Computed values

## zinc-blende GaAs in F-43m, Ni on Ga's site, neutral, 3 unpaired electrons
HSE results
remark: from a small supercell, whose images affect the defect strongly
isotropic on-site force constant of Ni: 8.6 eV/Å²